| Formula | Space group | System | Method | Remark | Result |
|---|---|---|---|---|---|
| silver cadmium gallium oxide (AgCd$_2$GaO$_4$) | I-42m | - | HSE06 | - | E$_f$ -1.13 eV/atom |
| stannite copper cadmium germanium sulfide | - | - | PET-OMAD-S (machine-learned potential) | - | VRH shear modulus G 26.83 GPa; Hill Young's modulus E$_H$ 72.12 GPa; stiffness matrix element C11 101.9 GPa; stiffness matrix element C12 69.93 GPa; stiffness matrix element C13 65.31 GPa; stiffness matrix element C33 90.49 GPa |
| ScZrP2 | P4/mmm | - | r²SCAN+SOC | - | atomic volume 18.6 A^3/atom |
| Na2YInO4 | P2/m | - | r²SCANh | - | calculated band gap 4.09 eV |
| calcium magnesium germanide (CaMgGe) | Pnma | - | r2SCAN | - | VRH shear modulus G 43.30 GPa; Hill Young's modulus E$_H$ 101.6 GPa; Hill-averaged Poisson ratio 0.173; polycrystalline longitudinal sound velocity 5.775 km/s; polycrystalline transverse sound velocity 3.631 km/s |
| MgZrF$_6$ (magnesium hexafluorozirconate) | Fm-3m | - | PBEsol | - | atomic volume 15.9 A^3/atom |
| Hf2SnS4Se2 | Cm | - | r²SCAN-L | - | calculated band gap 0.91 eV |
| Pt$_2$Cu$_2$InSn intermetallic | I4mm | - | PBEsol | - | atomic volume 16.5 A^3/atom |
| stannite-type CdCu$_2$SiTe$_4$ | - | - | HSE06 | - | calculated band gap 1.28 eV |
| TiW intermetallic | P4/nmm | - | r2SCAN | - | compression modulus 183 GPa |
| Ge$_4$PbSn | Imm2 | at 3 gigapascals | r2SCAN | - | calculated band gap 0.00 eV |
| lithium barium arsenide (Li$_4$BaAs$_2$) | R-3m | - | r²SCANh | - | calculated band gap 1.47 eV |
| LaY$_2$Cd$_3$ intermetallic | P-3m1 | - | LDA | doubtful: it includes the strain energy of another functional's geometry | E$_f$ -0.34 eV/atom |
| As$_6$Ga$_5$In$_3$P$_2$ | R3m | +0.8% (0001) biaxial strain | CAM-B3LYP | - | calculated E$_g$ (direct) 2.881 eV; energy relative to the unstrained structure 1.557 meV atom⁻¹; mean biaxial stress (tension positive) 1.274 GPa |
| Ca2Mg3Pd2 | C2/m | +1% biaxial strain in the (001) plane | PBEsol | - | atomic volume 22.5 A^3/atom |
| PtPdNi2Si2 | P4mm | - | r2SCAN | - | bulk resistivity at room temperature 10.9 μΩ cm |
| CaHfNi$_2$ intermetallic | P4/mmm | - | PET-OMat-S (machine-learned potential) | - | atomic volume 18.1 A^3/atom |
| Cl$_2$HRb$_3$ | P-3m1 | - | r2SCAN | - | lowest q = 0 optical phonon frequency ν$_{opt}$ (minus sign if imaginary) 47.11 1/cm; average high-frequency dielectric constant 2.350; directionally averaged long-wavelength refractive index 1.533; birefringence (n$_e$ − n$_o$) 0.000 |
| LiTiRhPb intermetallic | F-43m | - | PBEsol | - | E$_f$ -0.44 eV/atom |
| barium strontium magnesium silicide (BaSrMg$_2$Si$_2$) | P4mm | - | HSE06 | - | calculated band gap 0.00 eV |
| YZrLi$_2$ intermetallic | Fm-3m | using the YZrZn$_2$ cell parameters | r2SCAN | doubtful | Fermi-surface average of v$_F$ 2.487 10⁵ m/s |
| rhombohedral NaLi2AsBr6 | R-3, no. 148 | - | B1WC | - | calculated E$_g$ (direct) 4.157 eV |
| FrRuCl6 | R-3 | - | HSE12 | not the ground state; doubtful | directionally averaged hole effective mass (harmonic mean) 4.812 m0 |
| AlB$_2$N$_3$ | P-4m2 | at 4.5 gigapascals | HSE06 | - | lattice parameter along the a axis 2.686 Å; cell length c 11.79 Å; mass density 3.537 g cm⁻³; mean nearest-neighbour (NN) spacing 1.649 Å; minimum distance from N to its nearest neighbors 1.597 Å; maximum distance from N to its first-shell neighbors 1.801 Å |